Simulation summary

formula	symmetry	case	method	volume [Å³/atom]
ordered Mg$_{0.8}$Zn$_{0.2}$O	#87	+1% biaxial strain in the (100) plane	rigid-ion Morse (force field)	9.6
Cs$_2$SrPbBi$_2$ intermetallic	#115	-	DFT-PBEsol	45.6